Calculated properties

At the PBEsol level, neutral antisite sulfur on the germanium sublattice (S_Ge) in Sc6Ge2PS3 [C2/m, #12] (calculated in a cell of 36 atoms) shows a density of states within about 0.4 eV of the Fermi level of 0.312 states/eV per atom.

According to HSE06, lead substituting for gallium (Pb_Ga) in TiNbMoGa [P4mm, #99] (substituted fraction x = 1/8) has a density of states within about 0.4 eV of the Fermi level of 0.322 states/eV per atom.

According to AM05, iridium substituting for indium (Ir_In) in corundum-type In2O3 (substituted fraction x = 1/12) has a calculated gap between filled and empty levels of 0.000 eV.

According to HISS+SOC, the (100) face of PdCu3 [I4/mmm, #139] (slab thickness = 5.5 Å) has a density of states within about 0.2 eV of the Fermi level of 0.184 states/eV per atom.

At the r2SCAN+rVV10 level, Ni2Sn2Sb [P2_1/m, #11] shows a density of states within about 0.2 eV of the Fermi level of 0.399 states/eV per atom.

At the r2SCAN+SOC level, a neutral Ta vacancy in TaRuPtPd [Pmmm] (32-atom cell) shows a density of states within about 0.4 eV of the Fermi level of 0.765 states/eV per atom.

At the r2SCAN+D3(BJ) level, carbon substituting for sulfur (C_S) in 2H-TaS2 (substituted fraction x = 1/16) shows a lattice constant a of 3.334 Å, a lattice constant c of 12.04 Å, a mean distance from the doped site to its 3 nearest neighbours of 2.019 Å and a change in volume per atom of 0.339 %.

At the HSE06 level, the (010) surface of CdZn2O3 [Cc] (15.1 Å film) shows a surface energy of 0.9 J/m².

According to r2SCAN+SOC, the (001) face of MgIn8 [I4/mmm, #139] (slab thickness = 9.8 Å) has a calculated band gap of 0.0 eV.

At the r²SCAN level, the (010) face of Pt2B [Pnnm, #58] (slab thickness = 11.2 Å) shows a work function of 5.1 eV.

According to AM05, a neutral Ti-on-Ga antisite in TiGaAl [I41/amd] (24-atom cell) has a density of states within about 0.4 eV of the Fermi level of 0.548 states/eV per atom.

According to EAM (force field), the (11-20) surface of NiAgCu2 [R3m] (7.9 Å film) has a surface energy of 1.4 J/m².

According to HSE06, the (100) surface of Ca2Ni2Zn [Immm] (6.1 Å film) (remark: doubtful) has a work function of 3.2 eV.

According to HSEsol, Ti3Mo2C5 [C2/m, #12] has a density of states within about 0.4 eV of the Fermi level of 0.277 states/eV per atom.

At the HSEsol level, TiRuAgAl [I-4m2, #119] shows a density of states within about 0.2 eV of the Fermi level of 0.472 states/eV per atom and a mean Fermi velocity of 4.830 10⁵ m/s.

According to SevenNet-0 (machine-learned potential), the (110) face of Nb4VIr5 [P4/mmm, #123] (slab thickness = 8.0 Å) has a surface energy of 1.9 J/m².

At the SevenNet-0 (machine-learned potential) level, HfTiCrSi2 [Cmmm] (remark: doubtful: it relaxed to a cell whose proportions differ from the given one's by over 8%) shows a shear modulus (Hill average) of 60.57 GPa, a Young's modulus (Hill average) of 162.0 GPa, a highest zone-centre vibration of the computed cell of 519.6 cm⁻¹, an energy of mixing from Hf2CrSi2 and Ti2CrSi2 in the P4/mbm structure of 0.159 meV/atom, a Poisson's ratio (Hill average) of 0.337 and a longitudinal speed of sound in a polycrystal of 5.806 km/s.

At the PBEsol level, nickel substituting for copper (Ni_Cu) in Ti2CuH2 [I4/mmm, #139] (substituted fraction x = 1/5) shows a density of states within about 0.4 eV of the Fermi level of 0.760 states/eV per atom.

At the r2SCAN+rVV10 level, the (111) face of antifluorite Mg2Si (slab thickness = 3.7 Å) shows a surface energy of 0.8 J/m².

According to r2SCAN+D3(BJ), In5Ga3Te4Se4 [Cm, #8] has a mean electron effective mass of 0.23 electron masses.

At the r²SCAN level, zirconium substituting for indium (Zr_In) in monoclinic InNbO4 (substituted fraction x = 1/4) shows a lattice constant a of 4.885 Å, a lattice constant b of 5.769 Å, a lattice constant c of 5.166 Å, a mean distance from the doped site to its 6 nearest neighbours of 2.123 Å and a change in volume per atom of 0.273 %.

At the r²SCAN level, the (11-20) surface of CaAuP [P63/mmc] (8.5 Å film) shows an ionization potential of 4.3 eV.

According to PET-MAD-S 1.6+D3(BJ) (machine-learned potential), ScInSe3 [Cmc2_1, #36] has a volume of 25 Å³ per atom.

According to HSE06, the (100) face of Cs2TeCl4Br2 [I4/mmm, #139] (slab thickness = 7.5 Å) has an electron affinity of 3.4 eV.

At the LDA+U level, lead substituting for titanium (Pb_Ti) in CaTiF5 [C2/c, #15] (25% Pb doping) shows a net spin moment of the cell of 2 μB and a largest spin moment on one atom of 0.895 μB.

At the HSE06 level, mercury substituting for aluminum (Hg_Al) (5-fold site) in andalusite (Al2SiO5) (substituted fraction x = 1/8) shows a lattice constant a of 8.144 Å, a lattice constant b of 8.095 Å, a lattice constant c of 5.555 Å, a mean distance from the doped site to its 5 nearest neighbours of 2.116 Å and a change in volume per atom of 7.021 %.

According to v2-sregTM, the (101) face of BaCaZn [P4/nmm, #129] (slab thickness = 11.1 Å) has a calculated band gap of 0.0 eV.

At the BLYP level, the (110) face of Ba2SrSeO6 [Fm-3m, #225] (slab thickness = 5.9 Å) (remark: doubtful: it includes the strain energy of another functional's geometry) shows a surface energy of 1.0 J/m².

According to PBEsol, Bi substituting for Sn in AuIn3SnSb [Pmm2] (1 in 4) (remark: doubtful) has a substitution energy of 0.0 eV.

At the rVV10 level, Sb substituting for Se in SnZnSeTe [Cm] (1 in 9) shows a substitution energy of 1.4 eV.

At the rVV10 level, the neutral tellurium vacancy (V_Te) (site 4 of 4) in Pb8Se3Te5 [P-4m2, #115] (calculated in a cell of 32 atoms) shows a net spin moment of the cell of 0.008 μB and a largest spin moment on one atom of 0.001 μB.

At the LDA level, a 2D sheet of GaAlSeS [P-3m1, #164] (2-layer slab) shows a cleavage energy of 0.2 J/m².